First-principles data

Crystal & Symmetry & System & Theory & Remark & Result \\
\hline
In3GaP3Sb & Amm2 & - & PET-OMat-S (machine-learned potential) & - & isotropic shear modulus μ (Hill approximation) 30.14 GPa; Hill Young's modulus EH 76.13 GPa; Poisson's ratio (Voigt–Reuss–Hill average) 0.263; estimated Vickers hardness (empirical correlation) 4.551 GPa; longitudinal sound velocity vl (polycrystalline) 4.426 km s⁻¹; aggregate shear-wave velocity VS 2.509 km s⁻¹ \\
Sr10Si10O & C2/m, No. 12 & Ba(Sr) (14-fold site), 1 in 20 & r²SCAN & - & electronic DOS in a window of about ±0.4 eV centered on the Fermi energy 0.283 states/eV per atom \\
ordered YTe0.5Se0.5 & P6_3/mmc, No. 194 & (11-20)-oriented surface, 6.1 Å film & GGA-PBEsol & - & electronic DOS in a window of about ±0.2 eV centered on the Fermi energy 0.612 states/eV per atom \\
NbIr & Pmma, No. 51 & Mo(Nb) (site 2 of 2), 1 in 12 & r2SCAN+SOC & - & electronic DOS in a window of about ±0.4 eV centered on the Fermi energy 0.812 states/eV per atom \\
Pd2Cu & I4/mmm & Zn substituting for Cu, 1 in 9 & HISS & doubtful & electronic DOS in a window of about ±0.4 eV centered on the Fermi energy 0.401 states/eV per atom \\
SrMg2Ag2Sn2 & R-3m, No. 166 & neutral Sr(Mg), 28-atom cell, from the pure elements & HSE & doubtful: it includes the strain energy of another functional's geometry & formation energy E_f 0.78 eV \\
CaMgLaAg & P4mm, No. 99 & - & r2SCAN+SOC & - & E_form -0.19 eV/atom \\
Pd2NiAu & R-3m, No. 166 & (10-10)-oriented surface, 6.4 Å film & HSE & - & net magnetic moment μ 0.43 Bohr magnetons per atom \\
Sc3Ru2Ir & P-3m1, No. 164 & - & vdW-DF & doubtful: it includes the strain energy of another functional's geometry & E_form -0.82 eV/atom \\
La2Cu5PdNi4 & Cmmm, No. 65 & - & GGA-PBEsol & - & electronic DOS in a window of about ±0.4 eV centered on the Fermi energy 0.520 states/eV per atom; mixing energy relative to LaPd3Ni2 and LaCu3Ni2 in the P6/mmm structure -22.68 meV per atom \\
Hf2Zr2NbS10 & P3m1, No. 156 & P(S) (site 4 of 10), 1 in 30 & HSE06+D3(BJ) & - & electronic DOS in a window of about ±0.4 eV centered on the Fermi energy 0.235 states/eV per atom \\
Cs2CaClI3 & Immm, No. 71 & - & SevenNet-l3i5 (machine-learned potential) & - & volume per atom 47.9 A^3/atom \\
MgZnSe2 & Pmn21 & - & HSEsol & - & calculated bandgap 2.76 eV \\
Ti5Pt3 & Cmmm & - & MACE-MPA-0 (machine-learned potential) & - & isotropic shear modulus μ (Hill approximation) 30.76 GPa; Hill Young's modulus EH 87.02 GPa; maximum phonon frequency at Γ (simulation cell) 237.1 cm-1; Poisson's ratio (Voigt–Reuss–Hill average) 0.414; longitudinal sound velocity vl (polycrystalline) 4.422 km s⁻¹; aggregate shear-wave velocity VS 1.692 km s⁻¹ \\
Fe3Co8NiPd & Cm, No. 8 & - & SevenNet-0 (machine-learned potential) & - & incompressibility 184 GPa \\
BaNiSnGe2 & I4mm & (100) surface, 9.1 Å film & r²SCAN & - & average nearest-neighbour interatomic distance 2.635 Å; vertical distance between the film's topmost and bottommost nuclei 7.406 Å; minimum distance between any two atoms 2.299 Å \\